* MgLi2SnSSe3 (space group Cm): GGA-PBEsol static relative permittivity 8.0
* orthorhombic LaCuSnS3 (lanthanum copper tin sulfide) (space group Ama2, No. 40): GGA-PBEsol static relative permittivity 23.6